First-principles data

Task: estimate the DFT-PBE result for Al3Ga2N3Sb2 in #160.
Answer: formation energy from the elements -0.39 eV per atom

Q: What does DFT-PBE give for Fe3Cu3Sn2 in #187?
A: The formation energy from the elements is 0.09 eV per atom.

Q: What does DFT (LDA) give for ordered AlSe0.5S0.5 in #8 (remark: doubtful: it includes the strain energy of another functional's geometry)?
A: The formation energy from the elements is -0.81 eV per atom.

Q: What does PBE+D3(BJ) give for zirconium(IV) chloride in #13?
A: The formation energy from the elements is -1.92 eV per atom.
In experiments on ZrCl4 (P2/c), the formation enthalpy is -2.0309 eV/atom (298 K, chlorination calorimetry).

Q: What does r2SCAN+rVV10 give for SnBi2Te4 in R-3m (remark: doubtful: it includes the strain energy of another functional's geometry)?
A: The formation energy from the elements is -0.27 eV per atom.
As measured, it has a formation enthalpy of -170.5 kJ/mol, or -0.2524 eV/atom (298 K, EMF).

Q: What does PET-MAD-S 1.6+D3(BJ) (machine-learned potential) give for germanium(IV) nitride in #220?
A: The formation energy from the elements is -0.19 eV per atom.
Measurements on Ge3N4 (phase not stated) find a formation enthalpy of -15.1 kcal/mol (298 K).

Task: estimate the PBE+U result for SrCoV3O8 in #166.
Answer: formation energy from the elements -2.42 eV per atom

Q: What does MACE-MPA-0 (machine-learned potential) give for ZrTaN2 in P4/mmm?
A: The formation energy from the elements is -1.31 eV per atom.

Q: What does DFT-PBE give for Li3SiC2 in Imm2?
A: The formation energy from the elements is 0.29 eV per atom.

Q: What does BLYP give for Fe2PtCo in #47 (remark: doubtful: it includes the strain energy of another functional's geometry)?
A: The formation energy from the elements is -0.04 eV per atom.

Task: estimate the PBE+D3(BJ) result for As8Te9 in #166.
Answer: formation energy from the elements 0.00 eV per atom

Q: What does DFT-PBE give for InAl2NSb2 in #119?
A: The formation energy from the elements is -0.01 eV per atom.

Task: estimate the DFT (r2SCAN) result for ZrTa5CN5 in #156.
Answer: formation energy from the elements -1.22 eV per atom

Q: What does DFT-PBE give for ordered Hf0.5Ti0.5Cl4 in #3 (remark: doubtful: it includes the strain energy of another functional's geometry)?
A: The formation energy from the elements is -1.78 eV per atom.

Q: What does DFT (r2SCAN) give for Ta6AlSiC4 in #187?
A: The formation energy from the elements is -0.63 eV per atom.

Q: What does PET-OMAD-S (machine-learned potential) give for Au2In3Ag in #160?
A: The formation energy from the elements is -0.16 eV per atom.

Task: estimate the DFT-PBEsol result for NiAgIn in #156.
Answer: formation energy from the elements -0.02 eV per atom

Task: estimate the vdW-DF-C09 result for HfTa2Nb4N7 in #8 (remark: doubtful: it includes the strain energy of another functional's geometry).
Answer: formation energy from the elements -1.59 eV per atom

Task: estimate the DFT-PBE result for AgPt2YO4 in #139.
Answer: formation energy from the elements -1.08 eV per atom

Q: What does DFT-PBE give for potassium chromate(VI) in #63 (remark: doubtful: it includes the strain energy of another functional's geometry)?
A: The formation energy from the elements is -2.01 eV per atom.
Experiment gives K2CrO4 (Pnma) a formation enthalpy of -2.079 eV/atom (298 K).

Q: What does vdW-DF give for GeSc2SeTe3 in R3m?
A: The formation energy from the elements is -1.06 eV per atom.

Q: What does DFT (r2SCAN) give for TaAlN in P4/nmm (remark: doubtful: it includes the strain energy of another functional's geometry)?
A: The formation energy from the elements is -0.68 eV per atom.

Q: What does DFT (LDA) give for K2PbIF6 in Fm-3m (remark: doubtful: it includes the strain energy of another functional's geometry)?
A: The formation energy from the elements is -2.04 eV per atom.

Task: estimate the PBE+D3 result for BaSr2Sb2 in #36 (remark: doubtful: it relaxed to a cell whose proportions differ from the given one's by over 8%).
Answer: formation energy from the elements -1.04 eV per atom